Simulation summary

According to DD-PBE0 on HSE06 geometries, N_{C}–Mg_{Si} in 4H-SiC (4H polytype, charge 0, spin 1/2, on the hexagonal site of C and the quasi-cubic site of Si, about C1 symmetry, nucleus: C with 3 Si at 1.85 to 1.87 Å and 1 Mg at 2.18 Å, with the most spin) has a carbon-13 contact hyperfine coupling of 37.4 MHz, an axial component b of the carbon-13 hyperfine tensor (A∥ = a + 2b) of 47.0 MHz and a spin-up minus spin-down electron count in the atom's Voronoi cell of 0.495 electrons.
At the r2SCAN ΔSCF on r2SCAN+rVV10 geometries level, a surface Ge atom (bonded to 3 Ge, and to S of the adsorbate; 0.7 Å below the adsorbate-free surface's top heavy atom) beside intact adsorbed MeSH on clean Ge(100)-p(2×2) surface with asymmetric dimers (adsorbate coverage of 0.78 per nm²) (remark: its lab check passed, but had no case like this; a 3p hole stands in for the 3d one) shows a BE(Ge 3d5/2) relative to E_vac of the surface prior to adsorption (single-line experimental calibration) of 34.11 eV, a Ge 3d5/2 chemical shift referenced to the substrate's own Ge 3d5/2 line of 0.31 eV, a ΔBE_initial(Ge 3d5/2) vs. substrate peak of 0.22 eV and a core-hole screening contribution to the Ge 3d5/2 BE shift relative to the substrate signal of 0.09 eV.
At the harmonic transition-state theory on RPBE//rev-vdW-DF2 level, the decomposition of surface-bound CH₃CH₂I to surface-bound C₂H₅ and I on Mo(110) with 4.5 coadsorbed N(CH₃)₂ per nm² (slab area 1.12 × 10⁻¹⁴ cm² per cell) (remark: the program warned about an electronic state; the layer rearranges into a higher form than its reference, and a lower one may exist; the barrier may be too low, as DFT didn't follow the whole path; the reactant is unbound in this method, so this means little) shows a log₁₀ of the forward rate constant kf (s⁻¹) at 200 °C of 12.9, a log₁₀ of the forward rate constant kf (s⁻¹) at 300 °C of 13.0 and a log₁₀ of the forward rate constant kf (s⁻¹) at 400 °C of 13.0.
According to binary-encounter-Bethe (BEB) theory on G0W0 levels//ωB97X-D3(BJ), gaseous SiFClBr2 (name: dibromochlorofluorosilane) (remark: not checked against measurements) has a total electron-impact ionization cross section at 100 eV of 14.0 Å², a total electron-impact ionization cross section at 200 eV of 10.9 Å², a total electron-impact ionization cross section at 500 eV of 6.31 Å² and a total electron-impact ionization cross section at 1000 eV of 3.80 Å².